Calculated properties

r2SCAN predicts that NpS2 (Fm-3m) has a largest atomic moment of 2.96 μB, a magnetisation of 0.51 T and a lead of parallel spins over the best other order of 10 meV per magnetic atom.